HfPdZn11 (space group C2/m) by r2SCAN -> Re(ε) at 633 nm -3.7, ε″(633 nm) 21
Pd8LaCaB2 (space group No. 191) by r2SCAN -> Re(ε) at 633 nm -1.9, ε″(633 nm) 17
NiP4 (space group P21/c) by r2SCAN -> Re(ε) at 633 nm 7.3, ε″(633 nm) 8.7
Sc8Ag (space group I4/mmm) by r2SCAN -> Re(ε) at 633 nm -1.7, ε″(633 nm) 14
Hf4GaS8 (space group No. 216) by r2SCAN -> Re(ε) at 633 nm 3.2, ε″(633 nm) 1.5
Ti6C3ON2 (space group No. 12) by r2SCAN -> Re(ε) at 633 nm 0.03, ε″(633 nm) 6.4
ThCoGa4 (space group Cmcm) by r2SCAN -> Re(ε) at 633 nm -0.33, ε″(633 nm) 29
AlCu5 (space group No. 38) by r2SCAN -> Re(ε) at 633 nm -16, ε″(633 nm) 11
Al11Ni6La5 (space group No. 65) by r2SCAN -> Re(ε) at 633 nm -1.9, ε″(633 nm) 24
SnPt6Y2 (space group No. 12) by r2SCAN -> Re(ε) at 633 nm -0.13, ε″(633 nm) 23
Zn4PtCa2Ge3 (space group No. 115) by r2SCAN -> Re(ε) at 633 nm 9.1, ε″(633 nm) 19
Bi2Ga3Ba2 (space group No. 12) by r2SCAN+rVV10 -> Re(ε) at 633 nm 5.5, ε″(633 nm) 17
Sn12InAu4 (space group No. 204) by r2SCAN -> Re(ε) at 633 nm -15, ε″(633 nm) 34
InNi2Sc6 (space group No. 71) by r2SCAN -> Re(ε) at 633 nm -2.6, ε″(633 nm) 17
SnFeSr2O6 (space group No. 123) by r2SCAN+U -> Re(ε) at 633 nm 4.6, ε″(633 nm) 2.9
AlGe (space group No. 36) by r2SCAN -> Re(ε) at 633 nm 12, ε″(633 nm) 9.0
Zn2PtMg (space group No. 225) by r2SCAN -> Re(ε) at 633 nm -12, ε″(633 nm) 2.9
Zn2PtPd2 (space group No. 65) by r2SCAN -> Re(ε) at 633 nm -6.4, ε″(633 nm) 16
Ga2YSb (space group No. 123) by r2SCAN -> Re(ε) at 633 nm -16, ε″(633 nm) 31
In9Ir2Sr (space group No. 191) by r2SCAN -> Re(ε) at 633 nm -4.9, ε″(633 nm) 32
Ba2Mg3GaSn4 (space group P-4m2) by r2SCAN -> Re(ε) at 633 nm 6.2, ε″(633 nm) 20
IrSr2N (space group No. 122) by r2SCAN+rVV10 -> Re(ε) at 633 nm -1.6, ε″(633 nm) 7.5
La2MgCo (space group C2/m) by r2SCAN -> Re(ε) at 633 nm -3.2, ε″(633 nm) 18
La12InSi6 (space group Im-3) by r2SCAN -> Re(ε) at 633 nm -1.5, ε″(633 nm) 22